{"formula": "polar o-phase (Pca21) Hf0.5Zr0.5O2 (100) film with 6 layers of metal ions and vacuum on both sides", "case": "polar axis c, Hf and Zr in alternate planes, 1×2 cell, bare, doped with 2 Y for Hf and 1 O vacancy per 51 Å² cell, dopants in the outermost cation layer at the face with the lower vacuum level before doping", "xc": "one-shot HSE06 on r2SCAN+rVV10 orbitals and geometries", "remark": "not checked against measurements; the doped film is only metastable", "dissolution energy of bixbyite Y2O3 with displaced host cations forming monoclinic HfO2 [eV per Y]": 0.209}
{"formula": "polar o-phase (Pca21) HfO2 (100) film with 6 layers of metal ions and vacuum on both sides", "case": "polar axis c, 1×2 cell, bare, doped with 2 Y for Hf and 1 O vacancy per 51 Å² cell, dopants in the middle layers", "xc": "r2SCAN on r2SCAN+rVV10 geometries", "remark": "not checked against measurements; the doped film is only metastable", "dissolution energy of bixbyite Y2O3 with displaced host cations forming monoclinic HfO2 [eV per Y]": 0.744, "magnitude of the change in the vacuum-level step ΔE_vac due to doping [eV]": 0.43}
{"formula": "unsupported (10-10) slab of corundum-type α-Al2O3 (space group R-3c) containing 8 cation layers", "case": "indexed on a 4.8 × 4.8 × 13.0 Å cell, 2×1 cell, bare, doped with 1 Y for Al per 123 Å² cell, dopants in the second cation layer", "xc": "PBEsol on r2SCAN+rVV10 geometries", "remark": "not checked against measurements", "solution energy (taking up bixbyite Y2O3 and giving off corundum) [eV per Y]": -0.913, "Δ(E_vac,near − E_vac,far) on doping (faces near to and far from the dopants) [eV]": 0.08}
{"formula": "substrate-free ZrO2 film 6 cation layers thick, cut parallel to the (101) plane of the tetragonal P42/nmc crystal", "case": "indexed on a 3.6 × 3.6 × 5.2 Å cell, bare, doped with 2 Y for Zr and 1 O vacancy per 45 Å² cell, dopants in the middle layers", "xc": "r2SCAN on r2SCAN+rVV10 geometries", "remark": "not checked against measurements; the doped film is only metastable", "dissolution energy of bixbyite Y2O3 with displaced host cations forming monoclinic ZrO2 [eV per Y]": -0.124, "magnitude of the change in the vacuum-level step ΔE_vac due to doping [eV]": 0.05}